zinc blende gallium phosphide, chlorine diffusing interstitially, path: the lowest for long-range travel, charge -1 / GGA-PBEsol (remark: a rival form or path lies close; not checked against measurements) / migration volume (positive if pressure raises the barrier) 0.8 Å³ / slope of the migration barrier with tensile biaxial strain in the (001) plane (minimum over orientations) -13 meV/% / slope of the migration barrier with tensile biaxial strain in the (001) plane (maximum over orientations) 11 meV/% / slope of the migration barrier with tensile strain under uniaxial stress along [110] (minimum over orientations) -61 meV/% / slope of the migration barrier with tensile strain under uniaxial stress along [110] (maximum over orientations) 48 meV/%
θ-tantalum nitride (space group P-6m2), migration of the W_{Ta}–V_{Ta} pair, path: the lowest for long-range travel along one line / GGA-PBEsol (remark: a rival form or path lies close; not checked against measurements) / migration volume (positive if pressure raises the barrier) 3.1 Å³ / slope of the migration barrier with tensile biaxial strain in the (001) plane -96 meV/% / slope of the migration barrier with tensile strain under uniaxial stress along [100] (minimum over orientations) -96 meV/% / slope of the migration barrier with tensile strain under uniaxial stress along [100] (maximum over orientations) 80 meV/%